DFT results

## Sr16TiGe15O48 (Fm-3m), (110) surface
DFT (r2SCAN) results
remark: may be polar
surface energy σ: 1.57 J m-2

## bcc wolfram, single lead impurity atom
DFT (r2SCAN) results
ΔH_sol(Pb on W site): 3.54 eV
solution energy of Pb on the W site at saturation: 3.54 eV
misfit volume of substitutional lead on the tungsten sublattice: 5.7 Å^3

## ReMo7S16 (No. 38)
r2SCAN+rVV10 results
theoretical E_g: 0.00 eV

## Zr2HfN4 (No. 62)
r2SCAN+rVV10 results
average volume per atom: 11.6 Å^3/atom

## perovskite calcium zirconium sulfide
DFT (r2SCAN) results
shear modulus G: 41 GPa
Young's modulus: 104 GPa

## HfPt7Ba8Te8O48 (No. 149)
r2SCANh results
theoretical band gap including spin-orbit coupling: 3.47 eV
calculated density: 6.63 g cm⁻³
energy relative to competing phases: -2 meV atom⁻¹

## CaNi2Zn3 (P6/mmm)
r2SCAN+rVV10 results
ΔH_f: -0.28 eV per atom

## Al3AgAs2Te2(001) surface (No. 115)
DFT (r2SCAN) results
E_vac − E_VBM: 4.63 eV